Computed values

Crystal, Space group, System, Method, Remark, Result
BiAgO2, "C2/m, no. 12", -, LDA, -, min. NN distance for Bi 2.164 Å
Ni4SiGe3, "Pmn21, no. 31", "ε_[001] = -3%, uniaxial", r²SCAN, -, mean atomic volume 12.8 Å³/atom
Co4CaO8, "R-3m, no. 166", "[0001] axis strained by +2%, remaining dimensions unchanged", PBEsol, -, net magnetic moment μ 0.15 μB per atom
Nb2AlLaO8, "Cm, no. 8", -, rSCAN, doubtful, mh* (harmonic average over directions) 2.229 m0